Computed values

We ran PET-MAD-S 1.6 (machine-learned potential) on the (11-20) surface of CdHgSSe (P3m1) (8.4 Å film) and found that its surface energy is 0.26 J/m2. When MnP-type platinum silicide (001) (15.0 Å film) is calculated with PET-OMat-S (machine-learned potential), the surface energy is 1.39 J/m2. We ran GGA-PBE on an oxygen-on-nitrogen substitution (O_{N}) (next to 4 Ta and 2 W) in orthorhombic TaWN₂ (Pmm2, #25) (25% O) and found that its density of states within about 0.4 eV of the Fermi level is 0.529 states/eV per atom. When Nb3Te4 (P63/m) is calculated with GGA-PBE, the energy of formation is -0.48 eV/atom.